r²SCAN gives an O atom (bonded to 1 In and 2 Ga; 3.40 Å from the defect) at interstitial H (charge +1; as a hydroxyl; nearest metals Ga at 2.3 Å, Ga at 2.6 Å, In at 2.7 Å, Ga at 2.9 Å and Ga at 3.1 Å) in low-density non-crystalline InGaZnO4 (mass density 4.75 g/cm³) (remark: such values missed their lab check; a learned potential made the glass; includes a lasting rearrangement of the glass) a quadrupole coupling C_Q of ¹⁷O of 6.13 MHz and a field-gradient asymmetry η of 0.21.